C2ILu3 [P-3m1] was studied in DFT (PBE) (remark: without LO-TO splitting), where its highest zone-center phonon equals 521 cm⁻¹. Within DFT (PBE), the Ti-Cu-Al compound TiCu2Al [P4mm] (remark: without LO-TO splitting) is found to have a highest zone-center phonon of 299 cm⁻¹. Within SevenNet-l3i5 (machine-learned potential), Ge2O8PbSi [Pmmm] (remark: without LO-TO splitting) is found to have a highest zone-center phonon of 832 cm⁻¹. Within DFT (LDA), the scandium indium nitride ScInN2 [P4/mmm] (remark: without LO-TO splitting) is found to have a highest zone-center phonon of 524 cm⁻¹. the lanthanum lutetium oxide LaLuO3 [P3m1] ((0001) plane strained biaxially by +2.4%) was studied in MACE-MPA-0 (machine-learned potential) (remark: without LO-TO splitting), where its highest zone-center phonon equals 501 cm⁻¹. the Ti-Mo-Pt compound Ti2MoPt [Fm-3m] was studied in DFT (PBE) (remark: without LO-TO splitting), where its highest zone-center phonon equals 258 cm⁻¹. the yttrium nickel phosphide YNi2P2 [I4/mmm] was studied in DFT (r2SCAN) (remark: without LO-TO splitting), where its highest zone-center phonon equals 382 cm⁻¹. Within MACE-MPA-0 (machine-learned potential), CNRuW [Pmm2] (remark: without LO-TO splitting) is found to have a highest zone-center phonon of 495 cm⁻¹.